Simulation summary

| crystal | space group | case | functional | shortest interatomic distance to Re at the core [Å] | Löwdin Q(Re), core site [e] | distance of the lowest-energy site from the dislocation core centre [Å] | percentage excess in Voronoi volume at its preferred site in the pristine core [%] |
|---|---|---|---|---|---|---|---|
| cubic W | Im-3m, #229 | substitutional Re on the W site at the 1/2⟨111⟩ edge dislocation, dislocation with b = 1/2⟨111⟩ lying along ⟨112⟩ in the (110) slip plane, defect–image distance 7.7 Å along the line | GGA-PBEsol | 2.48 | 0.18 | 0.7 | -2.8 |